Calculated properties

| compound | symmetry | functional | formation energy per atom [eV/atom] |
|---|---|---|---|
| tetragonal ZnY$_8$Ba$_3$O$_{16}$ | P$\bar{4}$m2 | DFT (r2SCAN) | -3.43 |
| tetragonal TaLi$_4$O$_4$ | I4/m | DFT (r2SCAN) | -2.37 |